Calculated properties

According to r2SCAN with HSE06 band edges, O vacancy in O3-NaRhO2 in R-3m (in the growth that favours it most) has a defect formation energy at the valence band maximum (q = 0) of 1.02 eV, a defect formation energy at the valence band maximum (q = -1) of 3.45 eV and a defect formation energy at the valence band maximum (q = -2) of 6.32 eV.

According to DFT (r2SCAN), tetragonal Mn₃Ge(001) surface in I4/mmm (2 Mn termination above MnGe) has a work function Φ of 4.4 eV.